Computed values

According to PET-OMat-S (machine-learned potential), CdHg2Te3 (Imm2) (-1% biaxial strain in the (010) plane) has a V/N of 36 A^3/atom. According to DFT-PBEsol, ordered SnSe0.5S1.5 (R-3m, #166) has an incompressibility of 40 GPa. According to LAK, Sn2ScTaO6 (Fm-3m, #225) (at 10 GPa) has a V/N of 13 A^3/atom. According to DFT-PBE, MnFe6Co (P4/mmm) (P4/mmm order with 0% unlike pairs) has a net magnetization of 2.0 μB/atom.